{"compound": "bare Ru(0001) surface", "system": "reaction Ru(dmbd)(CO)3 → Ru(dmbd)(CO)2* + CO* (Ru(dmbd)(CO)3 = tricarbonyl(2,3-dimethylbutadiene)ruthenium) at a full inhibitor layer of butylphosphonic acid (bound by BuPO3H2 → PC4H10O3* + ½ H2; 5.7 per nm²), less one molecule per cell,, 1.57 nm² surface unit cell, gas-phase pressure of 10 Pa", "method": "transition-state theory on r2SCAN+rVV10", "remark": "not checked against measurements; from a constrained structure, not a true saddle; the final products' energy is unknown; the reference layer relaxed to a lower form; the top may be a constrained point on the way into the layer; with estimated vibrations", "common logarithm of the net per-site reaction rate in s⁻¹ at 150 °C, competition from other reactions ignored": -32.7, "common logarithm of the net per-site reaction rate in s⁻¹ at 250 °C, competition from other reactions ignored": -26.9, "common logarithm of the net per-site reaction rate in s⁻¹ at 350 °C, competition from other reactions ignored": -23.0}
{"compound": "amorphous SiO2 with 4.1 OH/nm²", "system": "reaction O-H* + Ru(C6H6)(chd) → O-Ru(C6H6)(chd·H)* (Ru(C6H6)(chd) = (benzene)(1,3-cyclohexadiene)ruthenium) at a full inhibitor layer of bis(dimethylamino)dimethylsilane (bound by SiMe2(NMe2)2 + H* → SiC4H12N* + C2H7N; 2.1 per nm²), 1.45 nm² surface unit cell, gas-phase pressure of 10 Pa", "method": "transition-state theory on HSE06-D3(BJ)//r2SCAN+rVV10", "remark": "not checked against measurements; one patch of a glass that a learned potential made; the product can fall back, so it assumes a further step that takes 1 s; the slab has a lower form; with estimated vibrations", "common logarithm of the net per-site reaction rate in s⁻¹ at 150 °C, competition from other reactions ignored": -26.0, "common logarithm of the net per-site reaction rate in s⁻¹ at 250 °C, competition from other reactions ignored": -24.0, "common logarithm of the net per-site reaction rate in s⁻¹ at 350 °C, competition from other reactions ignored": -22.6}
{"compound": "amorphous HfO2 with 6.7 OH/nm²", "system": "reaction O-[C3H9Si]* + Ru(EtCp)2 → O-Ru(EtCp)* + [C3H9Si]EtCp (Ru(EtCp)2 = bis(ethylcyclopentadienyl)ruthenium) at a full inhibitor layer of (dimethylamino)trimethylsilane (bound by SiMe3(NMe2) + H* → SiC3H9* + C2H7N; 2.5 per nm²), 1.19 nm² surface unit cell, gas-phase pressure of 10 Pa", "method": "transition-state theory on rev-vdW-DF2//r2SCAN+rVV10", "remark": "not checked against measurements; from a constrained structure, not a true saddle; one patch of a glass that a learned potential made; the final products' energy is unknown; with estimated vibrations", "common logarithm of the net per-site reaction rate in s⁻¹ at 150 °C, competition from other reactions ignored": -52.3, "common logarithm of the net per-site reaction rate in s⁻¹ at 250 °C, competition from other reactions ignored": -42.6, "common logarithm of the net per-site reaction rate in s⁻¹ at 350 °C, competition from other reactions ignored": -36.1}
{"compound": "bare Cu(111) surface", "system": "reaction C6H9* + H2O → hexyne + OH* at a full inhibitor layer of 3-hexyne (bound by hexyne → C6H9* + ½ H2; 2.7 per nm²), 1.48 nm² surface unit cell, gas-phase pressure of 10 Pa", "method": "transition-state theory on optB88-vdW//r2SCAN+rVV10", "remark": "r2SCAN+rVV10 missed its lab check on layers' densities and losses; a higher saddle may lie on the way; the loss may only thin the layer", "common logarithm of the net per-site reaction rate in s⁻¹ at 150 °C, competition from other reactions ignored": -2.3, "common logarithm of the net per-site reaction rate in s⁻¹ at 250 °C, competition from other reactions ignored": -1.7, "common logarithm of the net per-site reaction rate in s⁻¹ at 350 °C, competition from other reactions ignored": -1.4, "common logarithm of the net per-site reaction rate in s⁻¹ at 450 °C, competition from other reactions ignored": -1.1}